Calculated properties

HgGa$_4$Sb$_4$Te (space group Cm), (510) slab by r2SCAN+rVV10 → surface energy per unit area 0.58 J/m2
ZnSe, carbon at an interstitial site by r2SCAN, against HSE06's band edges → donor ionization energy ΔE$_D$ from the conduction band edge 1.34 eV, defect acceptor level above the valence band edge 2.01 eV, min(E$_T$ − E$_V$, E$_C$ − E$_T$) for the deepest defect level 1.07 eV
Ag2CdSnTe2Se2 (space group Fmm2), neutral Ag vacancy by r2SCAN+rVV10 → net magnetic moment of the vacancy supercell relative to the pristine supercell 0.00 Bohr magnetons
TiTaC2 (space group R-3m), dilute Si solute by r²SCAN → solution energy of Si on the C site 2.96 eV, solution energy of Si on the C site at saturation 3.43 eV, ΔV per Si-for-C substitution 10.5 Å^3
Ta$_2$NbS$_6$ (space group C2/m) by r2SCAN+D4 → bulk elastic modulus 41 GPa
Ba$_2$ZnGe$_3$ (space group Fmmm) by r²SCAN → crystal density 5.63 g/cc, decomposition energy (negative if stable) 19 meV per atom, cohesive energy (E$_{coh}$) 3.47 eV atom⁻¹, density of states at the Fermi level 0.47 per eV per atom
MgAu$_2$In$_2$ (space group Pmmn) by r²SCAN → crystal density 10.14 g/cc, decomposition energy (negative if stable) 19 meV per atom, cohesive energy (E$_{coh}$) 3.08 eV atom⁻¹, density of states at the Fermi level 0.27 per eV per atom
Sr$_8$Pd$_{23}$PtO$_{32}$ (space group I$\bar{4}$m2) by r²SCAN → net spin moment 0.00 Bohr magnetons per atom
Sr2Pt4Si2As (space group I-4m2) by r²SCAN → crystal density 10.09 g/cc, decomposition energy (negative if stable) 60 meV per atom, cohesive energy (E$_{coh}$) 5.25 eV atom⁻¹, density of states at the Fermi level 0.33 per eV per atom
BaSe$_2$S (space group P2$_1$), (100) slab by r²SCAN → surface energy per unit area 0.38 J/m2
Mn4FeGa (space group C2/m) by r²SCAN → stabilization energy of the lowest collinear or noncollinear state relative to the ferromagnet 171 meV per magnetic atom
BaTa$_2$Nb$_2$O$_6$ (space group P4/mmm) by r²SCAN → bulk elastic modulus 217 GPa